Formula & Space group & Functional & Remark & Result \\
\hline
K2Rb2SeSO6 & P3m1 & DFT-r2SCAN & doubtful & mean electron effective mass 2.45 m_e \\
Sr$_{2}$InTaO$_{6}$ & C2/m & DFT-PBEsol & - & lowest optical phonon at the zone centre (negative if imaginary) 72.06 cm⁻¹ \\